LAK on r2SCAN geometries predicts that the 108 O atoms in amorphous In-Ga-O with In:Ga = 2:1 (defect-free, quenched sample 6) (remark: such values missed their lab check; a learned potential made the glass) has a mean absolute ¹⁷O NQCC (C_Q) over all O nuclei of 3.53 MHz, a mean absolute ¹⁷O C_Q of the 58 OM3 sites (M = metal) of 4.50 MHz and a mean absolute ¹⁷O C_Q of the 50 OM4 sites (M = metal) of 2.41 MHz. LAK on r2SCAN geometries predicts that the 96 O atoms in amorphous In-Zn oxide (In:Zn = 2:1) (defect-free, quenched sample 5) (remark: such values missed their lab check; a learned potential made the glass) has a mean absolute ¹⁷O NQCC (C_Q) over all O nuclei of 2.58 MHz, a mean absolute ¹⁷O C_Q of the 19 OM3 sites (M = metal) of 4.14 MHz, a mean absolute ¹⁷O C_Q of the 74 OM4 sites (M = metal) of 2.19 MHz and a mean absolute ¹⁷O C_Q of the 3 OM5 sites (M = metal) of 2.32 MHz. LAK on r2SCAN geometries gives the 102 O atoms in amorphous In-Ga-Zn oxide (In:Ga:Zn = 3:2:1) (defect-free, quenched sample 6) (remark: such values missed their lab check; a learned potential made the glass) a mean absolute ¹⁷O NQCC (C_Q) over all O nuclei of 3.67 MHz, a mean absolute ¹⁷O C_Q of the 56 OM3 sites (M = metal) of 4.68 MHz and a mean absolute ¹⁷O C_Q of the 44 OM4 sites (M = metal) of 2.46 MHz. DFT (r2SCAN) gives amorphous Ga-Zn-O with Ga:Zn = 1:5 (defect-free) (remark: such values missed their lab check; a learned potential made the glass) an average absolute oxygen-17 quadrupole coupling constant C_Q (mean of 7 quenched samples) of 3.01 MHz, a lower end of the range of mean ¹⁷O C_Q magnitudes across 7 quenched samples of 2.86 MHz, a highest per-sample mean magnitude of the ¹⁷O nuclear quadrupole coupling constant C_Q across 7 quenched samples of 3.09 MHz, a 1σ sample-to-sample spread in the mean absolute ¹⁷O quadrupolar coupling constant C_Q across 7 quenched samples of 0.08 MHz, an average absolute ⁶⁷Zn quadrupole coupling constant C_Q over 7 quenched models of 22.3 MHz and a lowest average absolute ⁶⁷Zn quadrupole coupling constant C_Q of 7 quenched models of 21.1 MHz. r2SCAN with semicore states gives the 91 O atoms in non-crystalline In–Ga–Zn oxide with [In]:[Ga]:[Zn] = 2:1:2 (defect-free, quenched sample 7) (remark: such values missed their lab check; a learned potential made the glass) a mean absolute ¹⁷O NQCC (C_Q) over all O nuclei of 3.23 MHz, a mean absolute ¹⁷O C_Q of the 31 OM3 sites (M = metal) of 4.49 MHz and a mean absolute ¹⁷O C_Q of the 60 OM4 sites (M = metal) of 2.58 MHz. LAK on r2SCAN geometries predicts that the 102 O atoms in non-crystalline In–Ga–Zn oxide with [In]:[Ga]:[Zn] = 4:1:1 (defect-free, quenched sample 7) (remark: such values missed their lab check; a learned potential made the glass) has a mean absolute ¹⁷O NQCC (C_Q) over all O nuclei of 3.33 MHz, a mean absolute ¹⁷O C_Q of the 45 OM3 sites (M = metal) of 4.38 MHz and a mean absolute ¹⁷O C_Q of the 57 OM4 sites (M = metal) of 2.49 MHz. LAK on r2SCAN geometries predicts that the 96 O atoms in amorphous Ga-Zn oxide (Ga:Zn = 2:1) (defect-free, quenched sample 8) (remark: such values missed their lab check; a learned potential made the glass) has a mean absolute ¹⁷O NQCC (C_Q) over all O nuclei of 4.51 MHz, a mean absolute ¹⁷O C_Q of the 87 OM3 sites (M = metal) of 4.70 MHz and a mean absolute ¹⁷O C_Q of the 7 OM4 sites (M = metal) of 2.39 MHz.